Calculated properties

r2SCAN meta-GGA predicts that tetragonal MnFe2IrB2 (I4_1md) has an energy gain of the most stable altermagnetic configuration over the lowest non-altermagnetic one of -1.2 meV per magnetic atom.